First-principles data

With PBEsol, we obtain for V_Rh^× in Nb7Rh in R-3m (Nb-rich limit, 32-atom supercell) a defect formation energy of 2.85 eV.

Calculations on V_Ge^× (site 7 of 9) in ordered Sn0.0625Ge0.5625Si0.375 in R3m (48 atoms per supercell, pure elements as reference) with r2SCAN (remark: doubtful) yield a defect formation energy of 2.83 eV.

With HSE06, we obtain for V_Ag^× (next to 8 Ag and 4 Al) in Ag3Al in C2/c (Ag-rich limit, 32-atom supercell) (remark: doubtful: it includes the strain energy of another functional's geometry) a defect formation energy of 0.79 eV.

With PET-OMat-S (machine-learned potential), we obtain for B_i^× in Fe6AlSn in P4/mmm (32 atoms per supercell, pure elements as reference) a defect formation energy of 0.24 eV.

Calculations on Ge_i^× in Ba5Ge2Bi in I4/mcm (32 atoms per supercell, pure elements as reference) with HSE06 (remark: doubtful: it includes the strain energy of another functional's geometry) yield a defect formation energy of 0.26 eV.

With PBEsol, we obtain for V_Zr^× in L21 ZrFe2Si (32 atoms per supercell, pure elements as reference) (remark: doubtful) a defect formation energy of 3.90 eV.

Calculations on V_I^× in matlockite-type BaFI (24 atoms per supercell, pure elements as reference) with PBEsol yield a defect formation energy of 3.71 eV.

With PBEsol, we obtain for Sb_i^× in InGa6Sb7 in P1 (28 atoms per supercell, pure elements as reference) (remark: doubtful) a defect formation energy of 2.65 eV.

Calculations on Te_Zn^× (next to 4 Te) in ordered ZnSe0.5Te0.5 in Pmm2 (24 atoms per supercell, pure elements as reference) with PBEsol yield a defect formation energy of 2.82 eV.

Calculations on O_i^× in AgIn2 in Fm-3m (Ag-rich limit, 24-atom supercell) with PBEsol (remark: doubtful) yield a defect formation energy of -0.86 eV.

Calculations on a neutral Ga-on-In antisite (site 1 of 3) in In3GaAl4P8 in P3m1 (48-atom cell, from the pure elements) with r2SCAN yield a defect formation energy of -0.45 eV.

With mBEEF, we obtain for V_Ra^× in RaThN2 in P63/mmc (32 atoms per supercell, pure elements as reference) (remark: doubtful: it includes the strain energy of another functional's geometry) a defect formation energy of 2.89 eV.